DFT results

TaAg2In in P2/m
functional: PET-OMat-S (machine-learned potential)
remark: without LO-TO splitting
highest Γ-point phonon frequency: 168 cm⁻¹

Cu2P in Fm-3m
functional: DFT (PBEsol)
remark: without LO-TO splitting
highest Γ-point phonon frequency: 293 cm⁻¹